First-principles data

We ran binary-encounter-Bethe (BEB) theory on Hartree-Fock orbitals with an ωB97M-V threshold on gaseous SbF5 (name: antimony pentafluoride) (remark: this method missed its lab check; its ionization threshold is unsure) and found that its maximum total electron ionization cross section σ_max is 7.42 Å².

When gaseous Si(SH)3 (name: tris(sulfanyl)silicon) is calculated with binary-encounter-Bethe (BEB) theory on G0W0 levels//ωB97X-D3(BJ) (remark: this method missed its lab check), the maximum total electron ionization cross section σ_max is 16.4 Å².

We ran binary-encounter-Bethe (BEB) theory on G0W0 levels//ωB97X-D3(BJ) on gaseous GeCl(OH)3 (name: chlorotrihydroxygermane) (remark: this method missed its lab check) and found that its maximum total electron ionization cross section σ_max is 11.8 Å².

When gaseous SiF2(OH)2 (name: difluorodihydroxysilane) is calculated with binary-encounter-Bethe (BEB) theory on Hartree-Fock orbitals with an ωB97M-V threshold (remark: this method missed its lab check), the maximum total electron ionization cross section σ_max is 7.19 Å².